Calculated properties

At the r2SCAN meta-GGA level, the Ca-Pd-Sn compound CaPd3Sn [Cmcm, #63] shows a plasma energy ħω_p of 3.98 eV, a Fermi-surface rms average of vF of 5.12 ×10⁵ m/s, a ρ0 × λ of 17.1 ×10⁻¹⁶ Ω m², an ωp,min of 3.36 eV, a largest principal plasma frequency of 4.69 eV and a resistivity–mean free path product along the best axis of 12.2 ×10⁻¹⁶ Ω m².